At the r2SCAN+rVV10 level, one Bi atom on free-standing monolayer 1H-MoTe2 with O in place of one Te of the upper face (where it lands from above) shows a Bader charge of Bi of 0.17 e, a Hirshfeld moment of Bi of 2.36 μB, a net spin moment of 3 μB and a shortest Bi-O distance of 2.94 Å.

According to r2SCAN+rVV10, the etch step *GaCl2 + HCl(g) → *GaCl2-Cl + H (on 1 As), where Cl is shared with Ga (HCl splitting its H-Cl bond; once the site has reacted with 2 HCl) on clean In$_{0.5}$Ga$_{0.5}$As(110) surface (1.46 nm² cell) (remark: its k-points omit Γ, so the gap may be too wide; the alloy is an ordered stand-in; the reference surface relaxed to a lower form; the site starts with other ligands than the equation's) has a highest occupied level of the slab (before the step, relative to vacuum) of -5.84 eV and a lowest unoccupied level of the slab (before the step, relative to vacuum) of -4.34 eV.

At the rev-vdW-DF2//r2SCAN+rVV10 level, NO on the 2×1 reconstructed Ge(100) surface terminated by one H per dimer atom (coverage 0.78 per nm², reacted: its N on 2 Ge, inserted into a surface bond, and in the surface 1 Ge-Ge bond opened) (remark: not checked against measurements; other products may be lower) shows a reactive adsorption energy from the gas (negative if exothermic) of -0.69 eV.

At the DFT-r2SCAN level, an O atom (neighbours Zn at 1.92 Å (which has 3 O), Zn at 1.93 Å (4 O), Zn at 1.95 Å (4 O), Zn at 2.08 Å (5 O); 3.52 Å from the defect) at an O vacancy holding one H (charge 0; as H on metal; the missing O was bonded to 1 Ga and 3 Zn; nearest metals Zn at 1.7 Å, Zn at 2.0 Å, Zn at 2.1 Å, Ga at 2.2 Å and Zn at 3.3 Å) in amorphous ternary oxide containing gallium and zinc in a mole ratio of 1 to 2 (remark: a learned potential made the glass; this form is never the stable one in HSE06) shows a net s spin on the atom (in its PAW sphere) of 0.006 electrons and a net p spin on the atom (in its PAW sphere) of 0.048 electrons.

At the r2SCAN+rVV10 with HSE06 band edges + a polaron self-interaction correction level, a N-for-S substitution (NS) in ordered GeSe$_{0.75}$S$_{0.25}$ in P$\bar{1}$, triclinic (an ordered alloy) (remark: may be too deep; this method missed its lab check) shows a transition level above valence band (0/-1) of 0.17 eV and a transition level below conduction band (0/-1) of 1.28 eV.

According to ωB97M-V/SMD//B3LYP-D4, the aqueous-phase reaction of Si(OH)$_2$F-OH with water that breaks the Si–O bond (3 further explicit waters, in pure water, associative path) (remark: this method missed its lab check) has a Gibbs energy of the fourth transition state relative to the separated reactants (Si-O breaks, 25 °C) of 32.6 kJ/mol and a Gibbs energy of the product complex relative to the separated reactants (25 °C) of 5.9 kJ/mol.

At the rev-vdW-DF2 level, CH$_3$CCH on the (100) surface of iridium (remark: this method missed its lab check on binding energies) shows a harmonic free energy of adsorption at 10 Pa (200 °C) of -2.36 eV, a harmonic free energy of adsorption at 10 Pa (300 °C) of -2.09 eV and a harmonic free energy of adsorption at 10 Pa (400 °C) of -1.82 eV.

At the PBE0-D3(BJ)//ωB97X-D3(BJ) level, the reactant complex of the gas-phase ligand exchange InH2F + AlH3 → InH3 + AlH2F (singlet) (remark: not checked against measurements) shows an enthalpy at 298 K relative to the separated reactants of -98.7 kJ/mol.